Simulation summary

We ran rev-vdW-DF2//r2SCAN+rVV10 on the etch step (*Si)2(*SiI)SiI + I2(g) → (*Si)2SiI2 + *SiI2 (I2 breaking the Si-Si dimer bond) on Si(100)-(2×1) passivated with one I per dimer atom (two per dimer) (1.18 nm² slab cell) (remark: r2SCAN+rVV10 missed its lab check on barriers; a lower path may exist; includes the strain of a crowded layer) and found that its forward activation barrier starting from the adsorbed reactant is 2.79 eV and its TS energy relative to separated reactants is 2.43 eV.

We ran HSE06-D3(BJ)//r2SCAN+rVV10 on the reaction OH* + PhCOOH → C7H5O2* + H2O (PhCOOH = benzoic acid) on methylated a-SiO<sub>2</sub> slab modeling SiOCH, bearing 2.8 Si-CH<sub>3</sub> groups and 1.4 OH groups per nm² (in-plane cell area 1.45 nm²) (remark: r2SCAN+rVV10 missed its lab check on barriers; one patch of a glass that a learned potential made; the slab may have a lower form) and found that its E<sub>TS</sub> − E<sub>IS</sub>, with the adsorbed state as initial state (IS) is 1.11 eV and its TS energy relative to separated reactants is 0.17 eV.

When the reaction HCOOH → O2CH* + H* (by O-H scission) on a-Al<sub>2</sub>O<sub>3</sub> (7.2 OH/nm²) (in-plane cell area 1.11 nm²) is calculated with ωB97M-V//r2SCAN+rVV10 (remark: r2SCAN+rVV10 missed its lab check on barriers; includes a surface proton's move; one patch of a glass that a learned potential made; the slab has a lower form), the E<sub>TS</sub> − E<sub>IS</sub>, with the adsorbed state as initial state (IS) is 0.25 eV.

We ran RPBE//r2SCAN+rVV10 on the etch step (*N)3Si(NH2) + HF(g) + NH3(g) → (*N)2SiF(NH2) + *NH + NH3(g) (HF breaking the Si-N back bond, with NH3 as the proton's relay) on amorphous Si<sub>3</sub>N<sub>4</sub> functionalized with NH<sub>2</sub> (4.3/nm²) and NH (4.3/nm²) (Si site, reactant r(Si-N) = 1.72, 1.75, 1.77, 1.77 Å, rupture of the 1.77 Å bond, A<sub>cell</sub> = 1.16 nm²) (remark: r2SCAN+rVV10 missed its lab check on barriers; its edge-sharing tetrahedra may be unusually reactive; one patch of a glass that a learned potential made; one site of one small amorphous model; the surface is metastable, as it has a lower form) and found that its E(TS) − E(adsorbed reactants) is 2.11 eV, its barrier height relative to the separated reactants is 1.43 eV and its reverse activation energy relative to the adsorbed products is 2.09 eV.

When the reaction (O)2HfCl2* + H2O → (O)2HfCl(OH)* + HCl (co-reactant's ligand exchange; following O-H* + HfCl4 → O-HfCl3* + HCl and then O-H* + O-HfCl3* → (O)2HfCl2* + HCl; the grafted Hf is bonded to two O of the surface) on hydroxylated monoclinic HfO<sub>2</sub>(-111) with 2.3 terminal and 2.3 bridging OH/nm² (in-plane supercell area 1.31 nm²) is calculated with RPBE//r2SCAN+rVV10 (remark: r2SCAN+rVV10 missed its lab check on barriers; a higher saddle may lie on the way; the products lie above the transition state; the reference surface relaxed to a lower form; the saddle covers only part of the step), the surface reaction barrier from the adsorbed reactant, E<sub>act</sub> is 1.04 eV, the transition state energy with respect to the isolated reactants is 0.18 eV and the ΔE‡_overall, largest rise from any state to a subsequent one, desorption step included is 1.30 eV.

We ran ωB97M-V//r2SCAN+rVV10 on the reaction SiH4(g) + Cl* → H* + SiH3Cl(g) (exchange with a surface group; the two bonds swap partners) at a surface Si atom on Cl-passivated Si(001)-(2×1) with one Ge atom immediately below the reaction site (in-plane supercell area 2.36 nm²) (remark: not checked against measurements) and found that its surface reaction barrier from the adsorbed reactant, E<sub>act</sub> is 1.67 eV, its transition state energy with respect to the isolated reactants is 1.52 eV and its reverse activation energy from the adsorbed products is 1.60 eV.

When the reaction SiMe3Cl → SiC2H6* + CH3* + Cl* (SiMe3Cl = chlorotrimethylsilane) on Ru(0001) (clean surface) (in-plane cell area 1.01 nm²) is calculated with r2SCAN+rVV10 (remark: this method missed its lab check on barriers), the E<sub>TS</sub> − E<sub>IS</sub>, with the adsorbed state as initial state (IS) is 0.62 eV and the TS energy relative to separated reactants is -0.25 eV.

We ran HSE06-D3(BJ)//r2SCAN+rVV10 on the reaction N-H* + Ru(PhEt)(Et-chd) → N-Ru(PhEt)(Et-chd·H)* (Ru(PhEt)(Et-chd) = (1-ethyl-1,4-cyclohexadiene)(ethylbenzene)ruthenium) on AlN(0001), with NH2 on three in four of the top Al atoms and NH3 on the rest (1.00 nm² cell) (remark: r2SCAN+rVV10 missed its lab check on barriers; a lower path may exist; crowded by its periodic images; the polar slab has an unscreened field) and found that its E<sub>TS</sub> − E<sub>IS</sub>, with the adsorbed state as initial state (IS) is 2.82 eV.

When the reaction Si-O + H2O → Si-OH + H-O of one molecule with one Si-O bond in amorphous Al2SiO5 (at one 1.61 Å bond picked for a low transition state, with the attacked Si bonded to 4 O, and the leaving O to 1 Si and 1 Al at an angle of 122° to the bond) is calculated with r2SCAN+rVV10 (remark: barely checked against measurements; a learned potential made the glass; other bonds change too; probably about 0.2 eV too low, to judge by coupled cluster on molecules; the search is unsure in glasses with a metal; includes the molecule's move from another atom, where it may react more easily; the attacked bond doesn't fully break), the E<sub>act</sub> with respect to the molecule's most favorable state next to the bond is 0.33 eV.

When the reaction Ru(tmm)(CO)3 → Ru(tmm)(CO)2* + CO* (Ru(tmm)(CO)3 = tricarbonyl(trimethylenemethane)ruthenium) on clean TiN(100) surface (in-plane cell area 1.16 nm²) is calculated with r2SCAN+rVV10 (remark: this method missed its lab check on barriers), the E<sub>TS</sub> − E<sub>IS</sub>, with the adsorbed state as initial state (IS) is 0.76 eV and the TS energy relative to separated reactants is -0.77 eV.

We ran RPBE//r2SCAN+rVV10 on the reaction AsH3(g) → AsH2* + H* (dissociative adsorption; AsH2 goes to the Ge atom and H to the Sn atom) at the two atoms of one dimer (bare Ge and bare Sn) on clean Ge(001)-(2×1) surface (in-plane supercell area 2.56 nm²) (remark: r2SCAN+rVV10 missed its lab check on barriers) and found that its surface reaction barrier from the adsorbed reactant, E<sub>act</sub> is 0.89 eV, its transition state energy with respect to the isolated reactants is 0.68 eV and its activation energy of the reverse reaction is 1.31 eV.

We ran ωB97M-V//r2SCAN+rVV10 on the reaction O-GaMe2* + H2O → O-GaMe(OH)* + CH4 (co-reactant's ligand exchange; following O-H* + GaMe3 → O-GaMe2* + CH4; the grafted Ga is bonded to one O and one OH of the surface) on hydroxylated rutile SnO2(110), with 4.7 terminal OH and 4.7 bridging OH per nm² (1.29 nm² cell) (remark: r2SCAN+rVV10 missed its lab check on barriers; sensitive to the slab's thickness) and found that its surface reaction barrier from the adsorbed reactant, E<sub>act</sub> is 1.44 eV, its transition state energy with respect to the isolated reactants is 0.72 eV and its reverse reaction barrier measured from an intermediate is 2.17 eV.

When the reaction In-O + H2O → In-OH + H-O of one molecule with one In-O bond in vitreous In<sub>2</sub>O<sub>3</sub> (reaction at the bond whose TS lies lowest of those examined) is calculated with PBE0-D3(BJ) on r2SCAN+rVV10 geometries (remark: barely checked against measurements; a learned potential made the glass; probably about 0.2 eV too low, to judge by coupled cluster on molecules; the search is unsure in glasses with a metal; the molecule may have easier ways to react; the attacked bond doesn't fully break), the E<sub>act</sub> with respect to the molecule's most favorable state next to the bond is 0.54 eV.

We ran r2SCAN+rVV10 on the reaction Al(CH3)3(g) → Al(CH3)2* + CH3* (dissociative adsorption; Al(CH3)2 goes to the N rest atom and CH3 to the Ga adatom) at an adatom and the nearest rest atom (bare Ga and bare N) on 2×2 Ga adatom structure of clean GaN(000-1) (in-plane supercell area 1.05 nm²) (remark: this method missed its lab check on barriers; a barrierless path may exist) and found that its surface reaction barrier from the adsorbed reactant, E<sub>act</sub> is 0.01 eV, its transition state energy with respect to the isolated reactants is -2.86 eV and its activation energy of the reverse reaction is 1.02 eV.

We ran r2SCAN+rVV10 on the reaction Mo(PhEt)2 → C16H19Mo* + H* (by C-H scission; Mo(PhEt)2 = bis(ethylbenzene)molybdenum) on Pt(111) (clean surface) (in-plane cell area 1.07 nm²) (remark: this method missed its lab check on barriers; crowded by its periodic images; the adsorbed molecule has a nearly broken bond) and found that its E<sub>TS</sub> − E<sub>IS</sub>, with the adsorbed state as initial state (IS) is 1.10 eV.

When the reaction NH3(g) → NH2* + H* (dissociative adsorption; NH2 goes to the Si atom and H to the C atom) at two bonded surface atoms (bare Si and bare C) on otherwise H-covered 4H-SiC(11-20) (in-plane supercell area 1.07 nm²) is calculated with r2SCAN+rVV10 (remark: this method missed its lab check on barriers), the surface reaction barrier from the adsorbed reactant, E<sub>act</sub> is 0.53 eV, the transition state energy with respect to the isolated reactants is -1.02 eV and the activation energy of the reverse reaction is 2.45 eV.